Simulation summary

## Pd2AgSn [Fm-3m]
r²SCAN results
DOS within ~0.2 eV of E$_{F}$: 0.368 states/eV per atom
Fermi velocity averaged over the Fermi surface: 9.767 10⁵ m/s